DFT results

| Compound | Space group | Functional | Magnetic moment [Bohr magnetons per atom] |
|---|---|---|---|
| As3Se2 | R-3m | optB86b-vdW | 0.00 |